Formula  Symmetry  Case  Method  Remark  Result
dihafnium sulfide  P6$_3$/mmc, hexagonal  (10$\bar{1}$1) slab, thickness t = 11.2 Å  r2SCAN  -  average nearest-neighbor distance 2.596 Å; film thickness measured between the outermost atomic centers 10.19 Å; minimum distance between any two atoms 2.556 Å
FrRbMnF$_6$ (francium rubidium manganese fluoride)  F$\bar{4}$3m, cubic  (110) slab, thickness t = 6.3 Å  HSE06  -  average nearest-neighbor distance 2.060 Å; film thickness measured between the outermost atomic centers 5.171 Å; minimum distance between any two atoms 1.792 Å
V$_2$CrCo intermetallic  P4/mmm, tetragonal  (110) slab, thickness t = 6.1 Å  r2SCAN  doubtful  average nearest-neighbor distance 2.445 Å; film thickness measured between the outermost atomic centers 4.255 Å; minimum distance between any two atoms 2.344 Å
Nb$_6$MoRu intermetallic  I4/mmm, tetragonal  (100) slab, thickness t = 4.5 Å  r2SCAN  -  average nearest-neighbor distance 2.604 Å; film thickness measured between the outermost atomic centers 2.246 Å; minimum distance between any two atoms 2.540 Å
Co2PtTe6  P-31m  (11-20) surface, 13.4 Å film  r2SCAN  -  average nearest-neighbor distance 2.512 Å; film thickness measured between the outermost atomic centers 12.05 Å; minimum distance between any two atoms 2.418 Å
hexalithium uranate  R$\bar{3}$m, rhombohedral  (10$\bar{1}$1) slab, thickness t = 5.2 Å  HSE06  -  average nearest-neighbor distance 1.913 Å; film thickness measured between the outermost atomic centers 3.397 Å; minimum distance between any two atoms 1.885 Å
ordered PbS$_{0.25}$Te$_{0.75}$  C2/m, monoclinic  (100) slab, thickness t = 7.3 Å  r2SCAN  -  average nearest-neighbor distance 2.946 Å; film thickness measured between the outermost atomic centers 7.066 Å; minimum distance between any two atoms 2.846 Å
V$_3$S$_2$ (vanadium sulfide)  I4/mmm, tetragonal  nanosheet, layer count 2  r2SCAN+D3(BJ)  -  average nearest-neighbor distance 2.399 Å; vertical distance between the top and bottom atoms 12.49 Å; average spacing between neighboring layers 7.589 Å
AlGa$_2$B$_2$As$_5$  R3m, rhombohedral  (11$\bar{2}$0) slab, thickness t = 7.5 Å  r2SCAN  -  average nearest-neighbor distance 2.229 Å; film thickness measured between the outermost atomic centers 6.709 Å; minimum distance between any two atoms 2.012 Å
Nb$_3$Pd intermetallic  Cmmm, orthorhombic  (010) slab, thickness t = 6.6 Å  r2SCAN  -  average nearest-neighbor distance 2.760 Å; film thickness measured between the outermost atomic centers 4.467 Å; minimum distance between any two atoms 2.719 Å
Pt$_2$Ni$_3$Al$_5$ intermetallic  P2/m, monoclinic  (110) slab, thickness t = 10.9 Å  r2SCAN  -  average nearest-neighbor distance 2.443 Å; film thickness measured between the outermost atomic centers 10.01 Å; minimum distance between any two atoms 2.305 Å
θ-CuAl$_2$  I4/mcm, tetragonal  (101) slab, thickness t = 3.8 Å  r2SCAN  -  average nearest-neighbor distance 2.456 Å; film thickness measured between the outermost atomic centers 2.282 Å; minimum distance between any two atoms 2.435 Å
Nb$_3$Ti$_3$Ge$_2$Si  P$\bar{6}$2m, hexagonal  (10$\bar{1}$0) slab, thickness t = 11.8 Å  r2SCAN  -  average nearest-neighbor distance 2.582 Å; film thickness measured between the outermost atomic centers 10.25 Å; minimum distance between any two atoms 2.493 Å
HfCrSi (hafnium chromium silicide)  Pnma, orthorhombic  (010) slab, thickness t = 6.8 Å  r2SCAN  -  average nearest-neighbor distance 2.400 Å; film thickness measured between the outermost atomic centers 5.524 Å; minimum distance between any two atoms 2.191 Å
AuAgIn$_4$ intermetallic  P4/mmm, tetragonal  (101) slab, thickness t = 3.8 Å  r2SCAN  -  average nearest-neighbor distance 2.780 Å; film thickness measured between the outermost atomic centers 1.470 Å; minimum distance between any two atoms 2.772 Å
BiSc$_2$SbTe$_6$  Pm, monoclinic  nanosheet, layer count 2  r2SCAN+D3(BJ)  -  average nearest-neighbor distance 2.934 Å; vertical distance between the top and bottom atoms 17.55 Å; average spacing between neighboring layers 10.38 Å